compound	symmetry	functional	remark	net magnetic moment μ [μB/atom]
Al1 Co1 Ga4	I4/mcm, tetragonal	r²SCAN	-	0.00
Cu1 F1 O4 P1 Sr1	P212121, orthorhombic	r2SCAN+U	the magnetic order is undecided	0.12